Simulation summary

According to DFT-r2SCAN, germanium on the silicon site in CaPd₂Si₂ (I4/mmm, no. 139) (on 1 of 10 sublattice sites) has a substitution energy of 0.18 eV.
At the PET-OMat-S (machine-learned potential) level, niobium on the tin site (site 3 of 3) in Sn₃PtSe₈ (P2/m, no. 10) (on 1 of 6 sublattice sites) (remark: doubtful: it includes the strain energy of another functional's geometry) shows a substitution energy of -0.93 eV.
According to DFT-r2SCAN, nitrogen on the carbon site (site 1 of 2) in Si₃CGe₂ (Cm, no. 8) (on 1 of 6 sublattice sites) has a substitution energy of -1.10 eV.
According to DFT (LDA), lead on the indium site (site 3 of 3) in InGaP₂ (P3m1, no. 156) (on 1 of 9 sublattice sites) (remark: doubtful: it includes the strain energy of another functional's geometry) has a substitution energy of 1.52 eV.
According to DFT (LDA), rhenium on the molybdenum site in WMoS₂Se₂ (P3m1, no. 156) (on 1 of 4 sublattice sites) (remark: doubtful: it includes the strain energy of another functional's geometry) has a substitution energy of 1.86 eV.
According to DFT (LDA), Sn substituting for Bi (next to 6 Se) in laitakarite (Bi4Se3) (R-3m) (1 in 16) (remark: doubtful: it includes the strain energy of another functional's geometry) has a substitution energy of -0.13 eV.
At the SCAN level, tantalum on the zirconium site (site 2 of 2) in ZrSnSSe₃ (Cm, no. 8) (on 1 of 6 sublattice sites) (remark: doubtful: it includes the strain energy of another functional's geometry) shows a substitution energy of 2.39 eV.
At the MACE-MPA-0+D3(BJ) (machine-learned potential) level, N substituting for C in LiC (Immm) (1 in 16) shows a substitution energy of -2.00 eV.
According to PBE+D3(BJ), Zn substituting for Ga (site 2 of 2) in In2Ga2SSe3 (P3m1) (1 in 8) (remark: doubtful) has a substitution energy of 0.62 eV.
According to SevenNet-0 (machine-learned potential), Mn substituting for Cd in zinc-blende CdTe (F-43m) (1 in 16) has a substitution energy of 0.71 eV.
At the DFT-r2SCAN level, selenium on the sulfur site (site 1 of 3) in Pb₃Sn₂S₅ (C2/m, no. 12) (on 1 of 15 sublattice sites) (remark: doubtful: the cells may differ in a second way, such as a distortion that only some of them made, so their differences needn't come from the stated change) shows a substitution energy of -0.24 eV.
At the DFT-PBEsol level, tungsten on the chromium site in Rb₃Cr₂Cl₉ (P6₃/mmc, no. 194) (on 1 of 4 sublattice sites) (remark: doubtful) shows a substitution energy of 1.84 eV.
According to TPSS, zinc on the indium site (site 6 of 6) in In₆P₅Sb (Pm, no. 6) (on 1 of 12 sublattice sites) (remark: doubtful: it includes the strain energy of another functional's geometry) has a substitution energy of 0.39 eV.
At the DFT (LDA) level, As substituting for Te in TaTe2 (P63/mmc) (1 in 16) (remark: doubtful: it includes the strain energy of another functional's geometry) shows a substitution energy of 0.51 eV.
According to MACE-MPA-0 (machine-learned potential), lead on the indium site in InAlN₂ (I-42d, no. 122) (1 in every 8, with +1.2% equibiaxial strain parallel to (001) in the ordered crystal's frame) has a substitution energy of 1.79 eV.
At the DFT-PBE level, W substituting for Nb in TaNbAl6 (Cmmm) (under -0.75% of biaxial strain in the (010) plane ({001} on the underlying tetragonal axes), 1 in 4) (remark: doubtful: it includes the strain energy of another functional's geometry) shows a substitution energy of 1.22 eV.
At the DFT-PBEsol level, gallium on the silicon site (site 7 of 7) in GeSi₇ (Pm, no. 6) (on 1 of 28 sublattice sites) (remark: doubtful: it includes the strain energy of another functional's geometry) shows a substitution energy of 0.50 eV.
At the SevenNet-l3i5 (machine-learned potential) level, tin on the gallium site in a sheet of GaTeCl (on 1 of 12 sublattice sites) shows a substitution energy of 0.65 eV.
According to PET-OMat-S (machine-learned potential), manganese on the ruthenium site in half-Heusler TaRuSb (on 1 of 8 sublattice sites) has a substitution energy of 0.52 eV.
At the DFT-PBEsol level, nitrogen on the oxygen site (next to 1 Ta) in Ba₂ScTaO₆ (P4/mmm, no. 123) (on 1 of 24 sublattice sites) (remark: doubtful: it includes the strain energy of another functional's geometry) shows a substitution energy of 5.19 eV.
According to PET-OMat-S+D3(BJ) (machine-learned potential), lead on the antimony site in SbBr₃ (R-3, no. 148) (on 1 of 8 sublattice sites) has a substitution energy of -0.42 eV.
At the DFT-PBE level, cobalt on the aluminum site (next to 6 Al, 1 Cu and 4 Pt) in PtCuAl₃ (P-3m1, no. 164) (on 1 of 18 sublattice sites) shows a substitution energy of 1.42 eV.
According to DFT-PBEsol, bismuth on the vanadium site in tetragonal rutile VO₂ (on 1 of 8 sublattice sites) has a substitution energy of 4.79 eV.
At the DFT-PBEsol level, aluminum on the cobalt site in ZrCo₂ (Fd-3m, no. 227) (on 1 of 16 sublattice sites) shows a substitution energy of -0.56 eV.
At the vdW-DF level, silicon on the gallium site in SrGaAl₂As (P3m1, no. 156) (on 1 of 6 sublattice sites) (remark: doubtful: it includes the strain energy of another functional's geometry) shows a substitution energy of -0.15 eV.
According to DFT-PBEsol, tantalum on the niobium site in fergusonite YNbO₄ (on 1 of 4 sublattice sites) has a substitution energy of -0.40 eV.
According to DFT-PBEsol, Te substituting for S (site 4 of 4) in TaW2MoS8 (P-6m2) (1 in 24) (remark: doubtful: it includes the strain energy of another functional's geometry) has a substitution energy of 1.50 eV.
At the PBEsol+D3(BJ) level, mercury on the boron site in c-BP (on 1 of 27 sublattice sites) (remark: doubtful: it includes the strain energy of another functional's geometry) shows a substitution energy of 5.51 eV.
According to optB88-vdW, silicon on the aluminum site (next to 8 Al and 4 Ga) in GaAl₃ (Cmmm, no. 65) (on 1 of 24 sublattice sites) (remark: doubtful: it includes the strain energy of another functional's geometry) has a substitution energy of 0.68 eV.
According to DFT-r2SCAN, germanium on the aluminum site in Ga₃AlAs₃Sb (Pm, no. 6) (on 1 of 4 sublattice sites) (remark: doubtful) has a substitution energy of 1.61 eV.
At the PET-OMAD-S+D3(BJ) (machine-learned potential) level, niobium on the tungsten site (next to 6 S) in WSSe (P-6m2, no. 187) (on 1 of 8 sublattice sites) shows a substitution energy of -1.14 eV.
At the DFT-PBEsol level, nickel on the cobalt site in Fe₅Co₃ (Im-3m, no. 229) (on 1 of 12 sublattice sites) shows a substitution energy of 0.32 eV.